Simulation summary

Compound  Case  Method  Al-H distance in the transition state (breaking bond) [Å]  Magnitude of the transition state's imaginary frequency (rigid slab) [cm-1]  Net Bader charge on the adsorbate in the transition state [e]  Zero-point correction to the forward barrier [eV]
surface reaction AlH(CH3)2_ad → Al(CH3)2_ad + H_ad on Al-terminated Al3Ta(110) in the presence of 5.7 coadsorbed I per nm²  slab cell with a surface area of 1.4 nm²  rev-vdW-DF2  2.25  15  0.16  -0.05
reaction AlH3(N(CH3)3)* → AlH2(N(CH3)3)* + H* on Al/Co-terminated CoAl(110) precovered with 3.3 CH2CHCH2 per nm²  slab cell with a surface area of 0.91 nm²  rev-vdW-DF2  2.43  459  0.28  -0.05